{"compound": "clean silicon (001) 2×1 surface under an equibiaxial in-plane strain of −3.0%", "system": "reaction P (adatom) + Si (top layer) → P (top layer) + Si (adatom) (incorporation of an adatom), 2.22 nm² cell", "method": "r2SCAN+rVV10", "mean length of the bonds between the phosphorus adatom and neighbouring substrate atoms [Å]": 2.27, "mean phosphorus–host bond length with phosphorus in the outermost layer [Å]": 2.29}